Computed values

## Ag-Cu-Ni-Sn compound AgCuNiSn (F-43m)
GGA-PBE results
remark: doubtful: it includes the strain energy of another functional's geometry
enthalpy of formation: 0.0 eV atom⁻¹